{"formula": "β-tetrathiafulvalene (C6H4S4)", "case": "at 4 GPa", "xc": "HSE06+D3(BJ)", "lowest zone-center optical phonon frequency (negative if imaginary) [cm^-1]": 38.04}
{"formula": "tetragonal Ca1 Co1 Pt1 Si2", "sg": "I-4m2", "xc": "GGA-PBEsol", "lowest zone-center optical phonon frequency (negative if imaginary) [cm^-1]": 156.7}
{"formula": "rhombohedral B3 Nb5 Ti1", "sg": "R3", "xc": "PET-OMat-S (machine-learned potential)", "lowest zone-center optical phonon frequency (negative if imaginary) [cm^-1]": 169.0}
{"formula": "rhombohedral Cr1 F6 Pb1", "sg": "R-3m", "xc": "SevenNet-0 (machine-learned potential)", "lowest zone-center optical phonon frequency (negative if imaginary) [cm^-1]": -62.39}
{"formula": "trigonal Ag2 Cu7", "sg": "P-31m", "xc": "MACE-MPA-0 (machine-learned potential)", "lowest zone-center optical phonon frequency (negative if imaginary) [cm^-1]": 71.59}
{"formula": "borazine (BNH2)", "case": "at 1.5 GPa", "xc": "rVV10", "lowest zone-center optical phonon frequency (negative if imaginary) [cm^-1]": 61.55}
{"formula": "gray As", "sg": "R-3m", "case": "-2.4% biaxial strain in the (0001) plane", "xc": "r2SCAN+D3(BJ)", "lowest zone-center optical phonon frequency (negative if imaginary) [cm^-1]": 218.7}
{"formula": "K2ZrTaN6", "sg": "Fm-3m", "xc": "GGA-PBEsol", "lowest zone-center optical phonon frequency (negative if imaginary) [cm^-1]": 144.7}
{"formula": "Ca2LuAu7P3", "sg": "I-4m2", "xc": "GGA-PBEsol", "lowest zone-center optical phonon frequency (negative if imaginary) [cm^-1]": -31.03}
{"formula": "Ta6VCrMn8", "sg": "I4/mmm", "xc": "HSE", "lowest zone-center optical phonon frequency (negative if imaginary) [cm^-1]": 75.85}
{"formula": "thortveitite-type Mn2V2O7", "case": "(001) in-plane biaxial strain of -2.4%", "xc": "GGA-PBEsol", "remark": "doubtful: it relaxed to a cell whose proportions differ from the given one's by over 8%", "lowest zone-center optical phonon frequency (negative if imaginary) [cm^-1]": 80.31}
{"formula": "tetragonal Al4 Ir1 Rh3", "sg": "P4/mmm", "xc": "GGA-PBEsol", "lowest zone-center optical phonon frequency (negative if imaginary) [cm^-1]": 85.18}